First-principles data

Pt2RbCs3Cl12 (No. 115), [001], [100] shear strain component = +4.5% / HSE06 / calculated minimum direct band gap: 3.420 eV
AgCoAsO4 (P21/c) / PBE+U / cell volume per atom: 16 Å³/atom
MnZrBa2O6 (No. 123) / SevenNet-l3i5 (machine-learned potential) (remark: not the ground state) / cell volume per atom: 14 Å³/atom
Co3TaZr2 (No. 8), lattice parameters set to Ti2TaCo3 values / LDA / calculated bandgap energy: 0.0 eV